N interstitial at the coincidence interface between tetragonal WSi2(110) and Ta-terminated TaN(0001) (WC structure), one solute atom per 0.71 nm², matched at 4:9 surface cells, rotated by 0.2°, TaN strained by 3.1% and 2.3%
functional: DFT (PBEsol)
remark: the same calculation in r2SCAN missed its lab check; an idealized interface, with no sites tried inside the TaN; the conductor would break within itself first
Rice-Wang ΔW_sep per solute, solute retained on the cleaved WSi2 surface (< 0 embrittling): 0.00 eV

the reaction CCHCHCCCH2CH2CO* → CCH2CH2CO* + CCHCHC* on Ru(0001)
functional: rev-vdW-DF2
remark: this method missed its lab check
forward barrier Ea,fwd, referenced to the adsorbed reactant: 0.56 eV

CH3C(CH2)NCCH2 surface species on a NiSi2(111) slab with silicon termination
functional: RPBE//rev-vdW-DF2
remark: the same calculation in rev-vdW-DF2 missed its lab check
adsorption energy E_ads (negative = bound): -1.18 eV
formation energy E_f with respect to gaseous CH4, NH3 and H2: 6.87 eV

oxygen vacancy near the a-Al2O3/a-InGaZn4O7 interface, 3.0 Å into the amorphous Al2O3 from interface 2, at a site bonded to 3 Al
functional: r2SCAN meta-GGA
remark: one site in one model; one charge is only metastable; includes a wider rearrangement of the stack; not converged with the cell's size; a lower structure may be missing; the same calculation in HSE06 missed its lab check
E(+2/+1) − EV, with EV of amorphous InGaZn4O7: 2.81 eV
E(+2/0) − EV, with EV of amorphous InGaZn4O7: 2.26 eV

clean β-Ga2O3(010) slab, O atom (in C2H3O2; bonded to C, and to Ga of the surface; one of 2 alike) of reacted acetic acid (split into C2H3O2 (on Ga) and H (on O)), coverage 0.73 per nm²
functional: PBEsol ΔSCF on r2SCAN+rVV10 geometries
remark: its lab check passed, but had no case like this; the surface is metastable, as it has a lower form; other products may be lower
BE(O 1s) relative to E_vac of the surface prior to adsorption (single-line experimental calibration): 538.57 eV
binding energy offset of the oxygen 1s photoemission peak from the substrate's own peak: 2.15 eV

H_i in a-In-Ga-Zn-O (In:Ga:Zn = 1:4:1), 174-atom sample no. 8
functional: HSE06 (relaxed in HSE06)
remark: a learned potential made the glass; not checked against measurements; the RPA puts such levels lower in energy
charge transition level ε(+1/-1) below the CBM using the lowest-energy site of each charge state (-1 state restricted to the hydride): -0.54 eV
thermodynamic (+1/-1) level measured downwards from the conduction band minimum, with the site optimized separately for each charge state: -0.24 eV

β-Si3N4(0001) with 6.0 × 10¹⁴ F/cm² and 6.0 × 10¹⁴ NH/cm², after taking up 5.3 × 10¹⁴ HF/cm², removal of one surface atom as SiF4(g), 1.50 nm² cell
functional: HSE06//r2SCAN+rVV10
remark: not checked against measurements; a rebuilt layer, which a real surface needn't reach; an upper bound
lowest-energy removal cost among the sites examined, any ligands taken off the surface: 3.05 eV

gas-phase ligand-exchange reaction MoF6 + SiH2Cl2 → MoHF5 + SiHCl2F
functional: ωB97X-D3(BJ)
singlet TS entropy relative to isolated reactants (T = 298 K, p = 1 bar): -168.9 J/(mol K)
zero-point vibrational energy contribution to the enthalpy of activation from separated reactants along the singlet path: 7.6 kJ mol⁻¹

Sn-doped Σ7 (321)[-111] symmetric tilt grain boundary in fcc Au, substituting for Au 1.4 Å from the boundary plane, one solute atom per 0.95 nm²
functional: r2SCAN meta-GGA
remark: this method missed its lab check
impurity segregation energy with respect to the substitutional position in bulk Au (negative = attractive): -0.40 eV

gaseous CF3CH2, name: 2,2,2-trifluoroethyl radical
functional: PBE0-D3(BJ)//ωB97X-D3(BJ)
remark: not checked against measurements
vertical IE: 10.82 eV
adiabatic ionization potential with rearrangement of the cation: 8.95 eV
electron affinity (vertical): 0.86 eV
vertical detachment energy (VDE) of the anion: 1.93 eV

amorphous mixed oxide of indium, gallium and zinc in the atomic proportions 1:3:2, O atom (bonded to 1 In, 1 Ga and 1 Zn; 3.39 Å from the defect) at interstitial H (charge +1; as a hydroxyl; nearest metals Ga at 2.4 Å, Zn at 2.6 Å, In at 2.6 Å, Ga at 2.7 Å and Zn at 2.9 Å)
functional: r2SCAN meta-GGA
remark: such values missed their lab check; a learned potential made the glass
nuclear quadrupole coupling constant C_Q of ¹⁷O: 6.24 MHz
EFG asymmetry parameter η: 0.10

SiO2(101) (α-cristobalite) with 4.9 F nm⁻², ligand transfer F* + SOCl2 → Cl* + SOFCl, which hands Cl to a top Si atom (originally bonded to 3 O and 1 F), 1.63 nm² cell
functional: RPBE//r2SCAN+rVV10
remark: r2SCAN+rVV10 missed its lab check on barriers
activation barrier relative to the adsorbed state: 2.52 eV
transition-state energy relative to the separated reactants: 2.76 eV
reverse reaction barrier with the products still adsorbed: 2.11 eV
effective activation energy Ea,eff (largest uphill climb from any state to a later one, desorption included): 2.76 eV

gas-phase reaction SiCl(CH3)3 + Si(OCH3)(OSiH3)3 → Si(CH3)3(OSi(OSiH3)3) + CH3Cl, second reactant: a molecular model of a methoxy group; surface modeled: silica
functional: transition-state theory with Eckart tunneling on r2SCAN-D4//ωB97X-D3(BJ)
remark: not checked against measurements; one step's saddle wasn't found in DFT
log10 of the high-pressure-limit rate constant (cm³ molecule⁻¹ s⁻¹) at 100 °C: -47.0
log10 of the high-pressure-limit rate constant (cm³ molecule⁻¹ s⁻¹) at 200 °C: -40.5
log10 of the high-pressure-limit rate constant (cm³ molecule⁻¹ s⁻¹) at 300 °C: -36.3
log10 of the high-pressure-limit rate constant (cm³ molecule⁻¹ s⁻¹) at 400 °C: -33.2

non-crystalline InGaZnO4 formed by cooling at 270 kelvin per picosecond, O atom (of a hydroxyl; neighbours Zn at 1.97 Å (which has 4 O), In at 2.29 Å (6 O), In at 2.50 Å (6 O); H at 0.987 Å; 0.99 Å from the defect) at interstitial H (charge -1; as a hydroxyl; nearest metals Zn at 2.2 Å, Zn at 2.3 Å, In at 2.5 Å, In at 2.6 Å and In at 2.7 Å)
functional: HSE06 on r2SCAN geometries
remark: such values missed their lab check; a learned potential made the glass; metals trap two of the electrons, and in HSE06 such forms are almost never as stable as charge +1; includes a lasting rearrangement of the glass
nuclear quadrupole coupling constant C_Q of ¹⁷O: -5.01 MHz
EFG asymmetry parameter η: 0.62

ZB AlN containing 20.8% scandium (cation basis), stress-free, one quasi-random Al38Sc10N48 cell
functional: DFT-LDA
remark: not checked against measurements
relative energy with respect to the wurtzite phase: 85.2 meV per formula unit

Si(100)-(2×1):H with H–Si–Si–H dimers, C atom (in C7H10Ru; bonded to 3 H and C) of the adsorbed product of the step Si-H* + Ru(EtCp)(dmpd) → Si-Ru(EtCp)* + Hdmpd (dmpd = 2,4-dimethylpentadienyl), coverage 0.85 per nm²
functional: r2SCAN ΔSCF on r2SCAN+rVV10 geometries
remark: its lab check passed, but had no case like this; the product may have lower forms
BE(C 1s) relative to E_vac of the surface prior to adsorption (single-line experimental calibration): 289.70 eV